{"compound": "gas-phase reaction SbH2(tBu) → SbH + isobutane", "method": "transition-state theory on PBE0-D3(BJ)", "remark": "not checked against measurements; the products need a change of spin", "base-10 logarithm of the high-pressure limiting rate constant (in s⁻¹) at 200 °C": -5.8, "base-10 logarithm of the high-pressure limiting rate constant (in s⁻¹) at 300 °C": -2.4, "base-10 logarithm of the high-pressure limiting rate constant (in s⁻¹) at 400 °C": 0.0}
{"compound": "gas-phase reaction SiH3(NMe2) → SiH(NMe2) + H2", "method": "transition-state theory on r2SCAN-D4//PBE0-D3(BJ)", "remark": "not checked against measurements", "base-10 logarithm of the high-pressure limiting rate constant (in s⁻¹) at 200 °C": -12.9, "base-10 logarithm of the high-pressure limiting rate constant (in s⁻¹) at 300 °C": -8.3, "base-10 logarithm of the high-pressure limiting rate constant (in s⁻¹) at 400 °C": -5.0}
{"compound": "gas-phase reaction Zr(OMe)4 → ZrH(OMe)3 + HCHO", "method": "transition-state theory on CCSD(T)//PBE0-D3(BJ)", "remark": "not checked against measurements; the saddle lies below the separated products", "base-10 logarithm of the high-pressure limiting rate constant (in s⁻¹) at 200 °C": -11.5, "base-10 logarithm of the high-pressure limiting rate constant (in s⁻¹) at 300 °C": -6.9, "base-10 logarithm of the high-pressure limiting rate constant (in s⁻¹) at 400 °C": -3.7}
{"compound": "the gas-phase reaction Nb(NtBu)(OtBu)3 → Nb(NtBu)(OH)(OtBu)2 + Me2C=CH2", "method": "transition-state theory on ωB97M(2)//PBE0-D3(BJ)", "remark": "not checked against measurements", "base-10 logarithm of the high-pressure limiting rate constant (in s⁻¹) at 200 °C": -13.1, "base-10 logarithm of the high-pressure limiting rate constant (in s⁻¹) at 300 °C": -8.3, "base-10 logarithm of the high-pressure limiting rate constant (in s⁻¹) at 400 °C": -4.9}
{"compound": "gas-phase reaction SbH2(OiPr) → SbH2(OH) + propene", "method": "transition-state theory on ωB97M-V//PBE0-D3(BJ)", "remark": "not checked against measurements", "base-10 logarithm of the high-pressure limiting rate constant (in s⁻¹) at 200 °C": -14.1, "base-10 logarithm of the high-pressure limiting rate constant (in s⁻¹) at 300 °C": -9.2, "base-10 logarithm of the high-pressure limiting rate constant (in s⁻¹) at 400 °C": -5.8}
{"compound": "gas-phase reaction InH2(OiPr) → InH3 + Me2CO", "method": "transition-state theory on CCSD(T)//PBE0-D3(BJ)", "remark": "not checked against measurements", "base-10 logarithm of the high-pressure limiting rate constant (in s⁻¹) at 200 °C": 1.3, "base-10 logarithm of the high-pressure limiting rate constant (in s⁻¹) at 300 °C": 3.4, "base-10 logarithm of the high-pressure limiting rate constant (in s⁻¹) at 400 °C": 4.8}
{"compound": "the gas-phase reaction Ti(MeCp)(OtBu)3 → Ti(MeCp)(OH)(OtBu)2 + Me2C=CH2", "method": "transition-state theory on ωB97M(2)//PBE0-D3(BJ)", "remark": "not checked against measurements", "base-10 logarithm of the high-pressure limiting rate constant (in s⁻¹) at 200 °C": -11.7, "base-10 logarithm of the high-pressure limiting rate constant (in s⁻¹) at 300 °C": -7.2, "base-10 logarithm of the high-pressure limiting rate constant (in s⁻¹) at 400 °C": -4.1}
{"compound": "gas-phase reaction InH2(NMe2) → InH + HNMe2", "method": "transition-state theory on PBE0-D3(BJ)", "remark": "not checked against measurements", "base-10 logarithm of the high-pressure limiting rate constant (in s⁻¹) at 200 °C": -7.1, "base-10 logarithm of the high-pressure limiting rate constant (in s⁻¹) at 300 °C": -3.4, "base-10 logarithm of the high-pressure limiting rate constant (in s⁻¹) at 400 °C": -0.9}
{"compound": "the gas-phase reaction TiCp2Et2 → TiCp2HEt + C2H4", "method": "transition-state theory on CCSD(T)//PBE0-D3(BJ)", "remark": "not checked against measurements", "base-10 logarithm of the high-pressure limiting rate constant (in s⁻¹) at 200 °C": -1.1, "base-10 logarithm of the high-pressure limiting rate constant (in s⁻¹) at 300 °C": 1.3, "base-10 logarithm of the high-pressure limiting rate constant (in s⁻¹) at 400 °C": 3.0}
{"compound": "gas-phase reaction SiH3(NEt2) → SiH(NEt2) + H2", "method": "transition-state theory on PBE0-D3(BJ)", "remark": "not checked against measurements", "base-10 logarithm of the high-pressure limiting rate constant (in s⁻¹) at 200 °C": -13.4, "base-10 logarithm of the high-pressure limiting rate constant (in s⁻¹) at 300 °C": -8.7, "base-10 logarithm of the high-pressure limiting rate constant (in s⁻¹) at 400 °C": -5.4}
{"compound": "the gas-phase reaction P(NiPr2)3 → PH(NiPr2)2 + iPrN=CMe2", "method": "transition-state theory on ωB97M(2)//PBE0-D3(BJ)", "remark": "not checked against measurements", "base-10 logarithm of the high-pressure limiting rate constant (in s⁻¹) at 200 °C": -21.8, "base-10 logarithm of the high-pressure limiting rate constant (in s⁻¹) at 300 °C": -15.6, "base-10 logarithm of the high-pressure limiting rate constant (in s⁻¹) at 400 °C": -11.1}
{"compound": "gas-phase reaction GeMe3(NHiPr) → GeMe3(NH2) + propene", "method": "transition-state theory on PBE0-D3(BJ)", "remark": "not checked against measurements", "base-10 logarithm of the high-pressure limiting rate constant (in s⁻¹) at 200 °C": -15.9, "base-10 logarithm of the high-pressure limiting rate constant (in s⁻¹) at 300 °C": -10.8, "base-10 logarithm of the high-pressure limiting rate constant (in s⁻¹) at 400 °C": -7.2}
{"compound": "gas-phase reaction Cd(OMe)2 → CdH(OMe) + HCHO", "method": "transition-state theory on ωB97M-V//PBE0-D3(BJ)", "remark": "not checked against measurements", "base-10 logarithm of the high-pressure limiting rate constant (in s⁻¹) at 200 °C": -3.4, "base-10 logarithm of the high-pressure limiting rate constant (in s⁻¹) at 300 °C": -0.5, "base-10 logarithm of the high-pressure limiting rate constant (in s⁻¹) at 400 °C": 1.5}
{"compound": "gas-phase reaction Ti(MeCp)(NMe2)3 → Ti(MeCp)H(NMe2)2 + MeN=CH2", "method": "transition-state theory on PBE0-D3(BJ)", "remark": "not checked against measurements", "base-10 logarithm of the high-pressure limiting rate constant (in s⁻¹) at 200 °C": -11.5, "base-10 logarithm of the high-pressure limiting rate constant (in s⁻¹) at 300 °C": -7.3, "base-10 logarithm of the high-pressure limiting rate constant (in s⁻¹) at 400 °C": -4.3}
{"compound": "gas-phase reaction Li(OtBu) → Li(OH) + Me2C=CH2", "method": "transition-state theory on PBE0-D3(BJ)", "remark": "not checked against measurements", "base-10 logarithm of the high-pressure limiting rate constant (in s⁻¹) at 200 °C": -12.5, "base-10 logarithm of the high-pressure limiting rate constant (in s⁻¹) at 300 °C": -7.8, "base-10 logarithm of the high-pressure limiting rate constant (in s⁻¹) at 400 °C": -4.6}
{"compound": "gas-phase reaction Sb(OEt)3 → SbH(OEt)2 + MeCHO", "method": "transition-state theory on PBE0-D3(BJ)", "remark": "not checked against measurements", "base-10 logarithm of the high-pressure limiting rate constant (in s⁻¹) at 200 °C": -6.2, "base-10 logarithm of the high-pressure limiting rate constant (in s⁻¹) at 300 °C": -2.9, "base-10 logarithm of the high-pressure limiting rate constant (in s⁻¹) at 400 °C": -0.5}
{"compound": "gas-phase reaction InMe2(tBu) → InHMe2 + Me2C=CH2", "method": "transition-state theory on CCSD(T)//PBE0-D3(BJ)", "remark": "not checked against measurements", "base-10 logarithm of the high-pressure limiting rate constant (in s⁻¹) at 200 °C": -5.6, "base-10 logarithm of the high-pressure limiting rate constant (in s⁻¹) at 300 °C": -2.5, "base-10 logarithm of the high-pressure limiting rate constant (in s⁻¹) at 400 °C": -0.3}
{"compound": "gas-phase reaction Ti(nPr)Cl3 → TiHCl3 + propene", "method": "transition-state theory on CCSD(T)//PBE0-D3(BJ)", "remark": "not checked against measurements; the saddle lies below the separated products", "base-10 logarithm of the high-pressure limiting rate constant (in s⁻¹) at 200 °C": -1.2, "base-10 logarithm of the high-pressure limiting rate constant (in s⁻¹) at 300 °C": 1.3, "base-10 logarithm of the high-pressure limiting rate constant (in s⁻¹) at 400 °C": 3.1}
{"compound": "the gas-phase reaction Si(NiPr2)(OMe)3 → SiH(OMe)3 + iPrN=CMe2", "method": "transition-state theory on CCSD(T)//PBE0-D3(BJ)", "remark": "not checked against measurements", "base-10 logarithm of the high-pressure limiting rate constant (in s⁻¹) at 200 °C": -20.1, "base-10 logarithm of the high-pressure limiting rate constant (in s⁻¹) at 300 °C": -14.4, "base-10 logarithm of the high-pressure limiting rate constant (in s⁻¹) at 400 °C": -10.3}
{"compound": "the gas-phase reaction AlH2(hmds) → AlH + SiMe3(NHSiMe3)", "system": "hmds: bis(trimethylsilyl)amido", "method": "transition-state theory on PBE0-D3(BJ)", "remark": "not checked against measurements", "base-10 logarithm of the high-pressure limiting rate constant (in s⁻¹) at 200 °C": -17.4, "base-10 logarithm of the high-pressure limiting rate constant (in s⁻¹) at 300 °C": -12.0, "base-10 logarithm of the high-pressure limiting rate constant (in s⁻¹) at 400 °C": -8.2}
{"compound": "gas-phase reaction Zr(NEt2)(OMe)3 → ZrH(OMe)3 + EtN=CHMe", "method": "transition-state theory on PBE0-D3(BJ)", "remark": "not checked against measurements; the saddle lies below the separated products", "base-10 logarithm of the high-pressure limiting rate constant (in s⁻¹) at 200 °C": -5.4, "base-10 logarithm of the high-pressure limiting rate constant (in s⁻¹) at 300 °C": -2.2, "base-10 logarithm of the high-pressure limiting rate constant (in s⁻¹) at 400 °C": 0.1}
{"compound": "gas-phase reaction ZnH(vinyl) → ZnH2 + C2H2", "method": "transition-state theory on PBE0-D3(BJ)", "remark": "not checked against measurements", "base-10 logarithm of the high-pressure limiting rate constant (in s⁻¹) at 200 °C": -12.4, "base-10 logarithm of the high-pressure limiting rate constant (in s⁻¹) at 300 °C": -7.9, "base-10 logarithm of the high-pressure limiting rate constant (in s⁻¹) at 400 °C": -4.7}
{"compound": "gas-phase reaction InMe2(NEtMe) → InMe2(NHMe) + C2H4", "method": "transition-state theory on CCSD(T)//PBE0-D3(BJ)", "remark": "not checked against measurements", "base-10 logarithm of the high-pressure limiting rate constant (in s⁻¹) at 200 °C": -15.9, "base-10 logarithm of the high-pressure limiting rate constant (in s⁻¹) at 300 °C": -10.8, "base-10 logarithm of the high-pressure limiting rate constant (in s⁻¹) at 400 °C": -7.2}
{"compound": "gas-phase reaction Y(NMe2)3 → YH(NMe2)2 + MeN=CH2", "method": "transition-state theory on ωB97M-V//PBE0-D3(BJ)", "remark": "not checked against measurements; the saddle lies below the separated products", "base-10 logarithm of the high-pressure limiting rate constant (in s⁻¹) at 200 °C": -1.3, "base-10 logarithm of the high-pressure limiting rate constant (in s⁻¹) at 300 °C": 2.2, "base-10 logarithm of the high-pressure limiting rate constant (in s⁻¹) at 400 °C": 4.7}